Calculations on Cu2InGaO4 (space group P2/m) with r2SCAN yield a volume of 12.2 Å³ per atom.

With r2SCAN, we obtain for Sr2CuO2Cl (space group R-3m) a lowest zone-centre optic mode frequency (negative when imaginary) of 58.84 cm-1, an average lattice thermal conductivity at 300 K of 4.579 W m-1 K-1, a κL (⊥ c, 300 K) of 4.888 W m-1 K-1, a lattice thermal conductivity κL along c at 300 K of 3.963 W m-1 K-1 and an isotopically pure lattice thermal conductivity κ_pure at 300 K, averaged over x, y and z of 4.628 W m-1 K-1.

With GFN1-xTB (tight binding), we obtain for SnSi3Ge6 (space group Cm) (under an applied pressure of 8 GPa) a volume of 22.2 Å³ per atom.

With r2SCAN, we obtain for Mg2AgAlSe4 (space group I-42m) ((001) biaxial strain, ε = +1.6%) a strain energy of 1.917 meV per atom and a mean in-plane stress σ∥ (positive = tensile) of 0.739 GPa.

With r2SCAN, we obtain for Zr5VC6 (space group P-3m1) (on the lattice of Ta5VC6) an electronic DOS in a window of about ±0.4 eV centered on the Fermi energy of 0.234 states/eV per atom.

Calculations on Mo3Ge4Si2 (space group C222) (on the lattice of Ta3Ge4Si2) with HSE06 yield a calculated Eg (direct) of 0.699 eV.

With PET-OMAD-S (machine-learned potential), we obtain for La2PAs (space group R-3m) a VRH shear modulus G of 15.94 GPa, an E_Hill of 44.48 GPa, a C11 of 96.07 GPa, a C12 of 46.74 GPa, a C13 of 68.86 GPa and a C33 of 79.58 GPa.

With HSE06, we obtain for Mg2IrCuN2 (space group Pmmm) an electronic DOS in a window of about ±0.2 eV centered on the Fermi energy of 0.113 states/eV per atom.